DFT results

K6InTe4Cl (P63mc) | r2SCAN+rVV10 | slope of E<sub>g</sub> versus pressure: 74.6 meV/GPa | calculated derivative of the band gap with respect to ln V: -1.14 eV | calculated V(∂E<sub>g</sub>^dir/∂V): -1.14 eV | incompressibility K: 15.3 GPa
SrBiRhO6 (P-31c) | r²SCAN | maximum spin moment within an atomic sphere: 0.89 μ_B
Ga2VCl8 (C2/c) | r2SCAN+U+rVV10 | energy separation to the next valence band of the same spin: 0.03 eV
RbTi<sub>2</sub>Br<sub>6</sub> (#12) | r2SCAN+U+rVV10 | Rb 4p orbital occupancy per atom: 6.0 | band center ε_4p − E<sub>VBM</sub> of occupied Rb states: -11.22 eV | Ti 3d orbital occupancy per atom: 2.5 | band center ε_3d − E<sub>VBM</sub> of occupied Ti states: -2.13 eV | Br 4p orbital occupancy per atom: 5.5 | band center ε_4p − E<sub>VBM</sub> of occupied Br states: -3.49 eV
Sc<sub>8</sub>Sn (#139) | r²SCAN | maximum spin moment within an atomic sphere: 0.43 μ_B | min E(other magnetic orders) − min E(altermagnetic orders): -25 meV per magnetic atom
Na<sub>5</sub>Ce<sub>3</sub>O<sub>8</sub> (#166) | r2SCAN+U | average Bader charge of Na: 0.87 e | average Bader charge of Ce: 2.21 e | average Bader charge of O: -1.37 e
C<sub>10</sub>H<sub>8</sub>Hg<sub>2</sub>N<sub>6</sub>S<sub>4</sub> (#15) | r2SCAN+rVV10 | volumetric mass density: 2.97 g/cm3
mullite-type LaMn<sub>2</sub>O<sub>5</sub> | r2SCAN+U | electric field gradient V<sub>zz</sub> at La: 12.9 ×10²¹ V/m² | EFG asymmetry parameter η at the La site: 0.53 | magnitude of e²qQ/h at the La site: 64.1 MHz | maximum lanthanum nuclear quadrupole resonance (NQR) frequency: 13.3 MHz
C<sub>16</sub>H<sub>18</sub>NPS<sub>2</sub> (#2) | r2SCAN+rVV10 | N 2p orbital occupancy per atom: 3.6 | band center ε_2p − E<sub>VBM</sub> of occupied N states: -6.44 eV | S 3p orbital occupancy per atom: 4.5 | band center ε_3p − E<sub>VBM</sub> of occupied S states: -1.51 eV
Cd4Al6PoO12 (I-43m) | r²SCAN | Cd 4d orbital occupancy per atom: 9.9 | band center ε_4d − E<sub>VBM</sub> of occupied Cd states: -6.59 eV | Al 3p orbital occupancy per atom: 0.7 | band center ε_3p − E<sub>VBM</sub> of occupied Al states: -3.31 eV | Po 6p orbital occupancy per atom: 4.9 | band center ε_6p − E<sub>VBM</sub> of occupied Po states: -0.36 eV
La<sub>3</sub>CuO<sub>6</sub> (#10) | r²SCAN | minimum Cu–O interatomic distance: 1.85 Å | minimum La–O interatomic distance: 2.32 Å
NaCd<sub>2</sub>AlSe<sub>4</sub> (#121) | r2SCAN+rVV10 | average volume per atom: 27 Å³/atom
Ti<sub>6</sub>MnFe (#139) | r²SCAN | formation energy per atom: 0.0 eV/atom
RbCuMnS<sub>2</sub> (#119) | r²SCAN | average Bader charge of Rb: 0.82 e | average Bader charge of Cu: 0.41 e | average Bader charge of Mn: 1.12 e | average Bader charge of S: -1.17 e
Lu2O2(CO3) (Cmcm) | r²SCAN | m<sub>h</sub>* along c: 1.2 m_0 | hole effective mass along b: 2.0 m_0 | hole eff. mass (a direction): 4.0 m_0
LiSr<sub>2</sub>Pt<sub>4</sub>Si<sub>3</sub> (#115) | r²SCAN | formation energy per atom: -1.0 eV/atom